Task: estimate the optB86b-vdW result for a neutral H vacancy in HC2N3 (Cmc21) (48-atom cell).
Answer: calculated maximum gap around the Fermi energy 3.582 eV and calculated E_gap (HOMO-LUMO) 0.546 eV

Q: What does rev-vdW-DF2 give for Sc_Nb (6-fold site) in triclinic NbSeO5 (P1, No. 1) (substitution level 1/4) (remark: doubtful: it includes the strain energy of another functional's geometry)?
A: The ΔE_sub is -0.15 eV.

Task: estimate the MS-PBEl result for monoclinic Au2Ba8P (C2/m, No. 12) (remark: doubtful: it includes the strain energy of another functional's geometry).
Answer: formation energy -0.49 eV/atom

Task: estimate the TASK result for Al substituting for Ni (site 1 of 2) in alpha-NiMoO4 (C2/m) (1 in 4).
Answer: total spin magnetic moment of the cell 4.992 Bohr magnetons and max. atomic spin moment m_s 1.642 Bohr magnetons

Task: estimate the SOGGA result for trigonal Ti4Mg2CN (P-3m1, No. 164).
Answer: calculated band gap 0.00 eV

Task: estimate the MACE-MPA-0 (machine-learned potential) result for tetragonal Ni2Fe2Mn (P4/mmm, No. 123) (remark: doubtful: it relaxed to a cell whose proportions differ from the given one's by over 8%; without LO-TO splitting).
Answer: highest Γ-point phonon frequency 258 cm-1

Task: estimate the r2SCAN result for H_O (site 3 of 6) in delta′-strontium metasilicate (substitution level 1/24).
Answer: ΔE_sub 6.97 eV

Q: What does r2SCAN give for the tetragonal PdLaGeN(100) surface (P4/nmm, No. 129) (7.9 Å thick)?
A: The vacuum work function is 2.82 eV.

Task: estimate the PET-OMat-S (machine-learned potential) result for the tetragonal ZnNiRhV(110) surface (P4mm, No. 99) (7.7 Å thick).
Answer: surface energy γ 1.92 J/m²

Q: What does HISS give for monoclinic SnGeSTe (Pm, No. 6)?
A: The m_e* is 0.30 m_e.

Task: estimate the r2SCAN result for monoclinic IrTi4Zr (C2/m, No. 12).
Answer: density of states within about 0.2 eV of the Fermi energy 0.978 states/eV per atom

Task: estimate the HSE06 result for the cubic RhCa2(111) surface (Fm-3m, No. 225) (15.7 Å thick).
Answer: calculated band gap 0.00 eV

Q: What does r2SCAN give for a slab cut parallel to the (001) plane of In2PdSc (thickness t ≈ 11 Å (ordered-cell indices), Al substitution at the outermost In sites)?
A: The vacuum work function is 4.20 eV.

Task: estimate the HSE06 result for the (100) surface of CaTl2I4 (C2/m) (19.6 Å film) (remark: doubtful: the cells may differ in a second way, such as a distortion that only some of them made, so their differences needn't come from the stated change).
Answer: calculated E_g (direct) 3.534 eV

Task: estimate the r2SCAN result for monoclinic AuV5 (P2/m, No. 10).
Answer: volume 13.8 A^3/atom

Q: What does PBEsol give for Pd5Sn (Cmmm)?
A: The lowest Γ-point phonon frequency excluding acoustic modes (imaginary reported as negative) is 116.7 cm-1.